First-principles data

We ran DFT-PBEsol on ZrCd (space group No. 129) (keeping the ZrAg lattice) and found that its density of states within about 0.2 eV of the Fermi energy is 0.889 states/eV per atom and its average Fermi velocity is 3.277 10⁵ m/s.

When NiAs-type AlP (space group No. 194) (under 2 GPa pressure, NiAs-type starting geometry) is calculated with DFT (LDA), the computed band gap is 0.00 eV. As measured, AlP (phase not stated) at ambient pressure has a band gap of 2.5 eV (at 0 or 4 K).